* amorphous In-Ga-O with In:Ga = 2:1, O atom (bonded to 2 In and 2 Ga; 3.36 Å from the defect) at an O vacancy holding two H (charge +2; as one H on metal and a hydroxyl; the missing O was bonded to 2 In and 2 Ga; nearest metals Ga at 1.9 Å, In at 2.2 Å, In at 2.3 Å, Ga at 3.3 Å and Ga at 3.5 Å): DFT-r2SCAN (remark: such values missed their lab check; a learned potential made the glass) C_Q(¹⁷O) -3.50 MHz, EFG asymmetry parameter η 0.20
* GaAlAs2:Zn (P-4m2, [Zn] = 3.4×10²⁰ cm⁻³, 3.12% of Ga sites), ordered alloy, periodic array of neutral dopants, at the undoped r2SCAN lattice, no spin-orbit coupling: LAK on r2SCAN geometries (remark: the same calculation in HSE06 missed its lab check) shift of the absorption onset to higher energy on adding as many holes to the rigid bands of the undoped host 0.153 eV, plasma effective mass of holes (undoped host, rigid bands, same carrier density) 0.483 m₀, bare plasma energy for the same number of holes in the rigid bands of the undoped host 0.988 eV
* reaction SiHCl3* → SiHCl2* + Cl* on Si-terminated Mo3Si(110) precovered with 3.7 PF3 per nm², 1.35 nm² cell: RPBE//rev-vdW-DF2 (remark: not checked against measurements) reaction energy E_rxn, non-interacting separate adsorbates 0.14 eV
* bare Al(111) surface, adsorbed product of the step TiCl4 → TiCl3* + Cl*, coverage 0.91 per nm²: r2SCAN on r2SCAN+rVV10 geometries (remark: the product may have lower forms) surface work function in the presence of the adsorbate 4.82 eV
* SiO2/GaN system (polar GaN orientations), O atom (bonded to 1 Si at 1.59 Å and 1 Ga at 1.78 Å with an angle of 123°; 2.8 Å from the defect's centre; 1.5 Å into the amorphous SiO2 from the interface at the N face (000-1) of GaN) at an N dangling bond (backed by three Ga) with S in place of the N (charge 0; 0.4 Å into the GaN from the interface at the N face (000-1) of GaN) in a stack: HSE06 ΔSCF (remark: atoms' shifts narrowly missed their lab check; one small model of the interface) ΔE_B(O 1s) relative to the same atom in the defect-free system -0.35 eV
* CH3CH2I* → CH3CHI* + H* step on an Ir(111) slab with 2.5 Me-amd per nm² already adsorbed, 1.61 nm² cell, Me-amd: N,N'-dimethylacetamidinate: rev-vdW-DF2 (remark: this method missed its lab check on clean surfaces' barriers; the clean surface's cell may differ in width) coverage-induced shift of the transition-state energy from its clean-surface value, both relative to the gas phase 0.67 eV
* bulk CoF2 (P42/mnm), etch reaction CoF2(s) + 2 Hacac(g) → Co(acac)2(g) + 2 HF(g): RPBE//r2SCAN+rVV10 (remark: only r2SCAN+rVV10 has a lab check's verdict; another spin state is close in energy) overall reaction energy, normalised to the number of atoms removed 0.46 eV
* otherwise Cl-terminated Ge(001)-2×1, gain peak (mostly the Ge-H stretch of GeH bonded to three Ge) in the infrared difference spectrum (after less before, reacting groups only, field normal to the surface, 20 cm-1 line width) of the step SiH4(g) → SiH3* + H* (at the two atoms of one dimer (bare Ge and bare Ge)), 2.6 nm² cell: r2SCAN+rVV10 (remark: the product may have lower forms) harmonic frequency ω 2097 cm^-1